crystal & system & theory & remark & result \\
\hline
α-quartz SiO2(10-10) with 7.6 vicinal silanols per nm² & surface O atom (bonded to Si, and to Hf of the adsorbate; 0.5 Å below the adsorbate-free surface's top heavy atom) beside the adsorbed product of the step O-H* + HfCl4 → O-HfCl3* + HCl, coverage 0.76 per nm² & r2SCAN ΔSCF on r2SCAN+rVV10 geometries & its lab check passed, but had no case like this; the product may have lower forms & O 1s XPS binding energy referred to the vacuum level of the surface before adsorption and calibrated to a single measured peak 536.90 eV; O 1s core-level shift with respect to the substrate line -1.21 eV; initial-state part of BE(O 1s) − BE(substrate O 1s) -0.63 eV; core-hole screening contribution to the O 1s BE shift relative to the substrate signal -0.58 eV \\
low-density a-InGaZnO4 model with ρ = 5.24 g·cm⁻³ & O atom (bonded to 2 In and 2 Zn at 2.00 to 2.35 Å), pristine, quenched model 7 & r2SCAN with semicore states & such values missed their lab check; a learned potential made the glass; the sign means little, as η is near 1 & C_Q(¹⁷O) -1.70 MHz \\